Calculated properties

- As1 Mg1 Pt5 [P4/mmm, #123]: PBEsol with spin–orbit coupling ħω_p 3.7 eV, Fermi-surface rms of the electron group velocity 0.42 ×10⁶ m/s, DOS at EF summed over both spin channels 0.46 per eV per atom, λ 0.24, λtr 0.26, energy below which phonons contribute 50% of the transport coupling constant λtr 12 meV
- Al3 Pd1 Si2 Y3 [P-62m, #189]: r2SCAN ħω_p 3.1 eV, Fermi-surface rms of the electron group velocity 0.45 ×10⁶ m/s, DOS at EF summed over both spin channels 0.36 per eV per atom, λ 0.46, λtr 0.43, energy below which phonons contribute 50% of the transport coupling constant λtr 20 meV
- Ga2 N3 Ti5 [R-3m, #166]: r2SCAN ħω_p 2.9 eV, Fermi-surface rms of the electron group velocity 0.27 ×10⁶ m/s, DOS at EF summed over both spin channels 0.54 per eV per atom, λ 0.55, λtr 0.53, energy below which phonons contribute 50% of the transport coupling constant λtr 32 meV
- MAX-phase Ti2GaC: r2SCAN Drude plasma frequency in the a direction 4.5 eV, c-axis plasma frequency 1.9 eV
- Cu2 Rh1 Zr1 [I4/mmm, #139]: r2SCAN Drude plasma frequency in the a direction 5.1 eV, c-axis plasma frequency 3.8 eV
- Al5 Ge1 [Cmmm, #65]: r2SCAN Drude plasma frequency in the a direction 11 eV, plasma energy ħω_p in the b direction 10 eV, c-axis plasma frequency 11 eV
- Fe1 Pd5 [Cmmm, #65]: PBEsol majority-spin plasma energy 4.5 eV, majority-spin density of states at the Fermi level 0.27 per eV per atom, e–ph coupling parameter λ_maj of majority-spin electrons 0.12, transport e-ph coupling strength of majority-spin electrons 0.12, plasma frequency of the minority-spin carriers 3.0 eV, N(EF) for minority spin 0.68 per eV per atom
- Co4Pt [I4/m]: PBEsol majority-spin plasma energy 4.3 eV, majority-spin density of states at the Fermi level 0.18 per eV per atom, e–ph coupling parameter λ_maj of majority-spin electrons 0.086, transport e-ph coupling strength of majority-spin electrons 0.086, plasma frequency of the minority-spin carriers 3.5 eV, N(EF) for minority spin 0.90 per eV per atom
- La3NiPd2Sn3 [P-62m]: r2SCAN ħω_p 2.0 eV, Fermi-surface rms of the electron group velocity 0.40 ×10⁶ m/s, logarithmic average phonon frequency ω_log 11 meV, λ-weighted rms phonon frequency √⟨ω²⟩ 12 meV, Eliashberg function moment 2∫ω α²F(ω) dω 20 meV², λ-weighted median phonon energy 11 meV
- 4H hexagonal silver: r2SCAN ħω_p 9.2 eV, Fermi-surface rms of the electron group velocity 1.45 ×10⁶ m/s, logarithmic average phonon frequency ω_log 12 meV, λ-weighted rms phonon frequency √⟨ω²⟩ 13 meV, Eliashberg function moment 2∫ω α²F(ω) dω 26 meV², λ-weighted median phonon energy 13 meV [expt.: Ag (Fm-3m): plasma energy 9.2 eV (Drude fit with constant interband permittivity)]
- La2Cu2GeSi [P-6m2]: r2SCAN ħω_p 2.1 eV, Fermi-surface rms of the electron group velocity 0.39 ×10⁶ m/s, DOS at EF summed over both spin channels 0.24 per eV per atom, λ 0.21, λtr 0.22, energy below which phonons contribute 50% of the transport coupling constant λtr 13 meV
- Er1 Zn12 [I4/mmm, #139]: r2SCAN ħω_p 5.9 eV, Fermi-surface rms of the electron group velocity 1.09 ×10⁶ m/s, logarithmic average phonon frequency ω_log 12 meV, λ-weighted rms phonon frequency √⟨ω²⟩ 15 meV, Eliashberg function moment 2∫ω α²F(ω) dω 65 meV², λ-weighted median phonon energy 12 meV